Calculations on a pair of neutral Mg and Ru atoms in vacuum (energies in the center-of-mass system, collision at zero impact parameter, lowest state found) with scalar-relativistic PBE0 (remark: not checked against measurements) yield a distance of closest approach (at 1 eV) of 1.932 Å, a distance of closest approach (at 3 eV) of 1.760 Å, a distance of closest approach (at 10 eV) of 1.506 Å, a distance of closest approach (at 30 eV) of 1.250 Å, a distance of closest approach (at 100 eV) of 0.978 Å and a distance of closest approach (at 300 eV) of 0.731 Å. With rev-vdW-DF2, we obtain for the reaction CH2OH* → CH2* + OH* on Ni/Si-terminated NiSi(111) a C-O distance in the transition state (breaking bond) of 1.90 Å, a magnitude of the transition state's imaginary frequency (rigid slab) of 437 cm-1, a net Bader charge on the adsorbate in the transition state of -1.04 e and a zero-point correction to the forward barrier of -0.07 eV.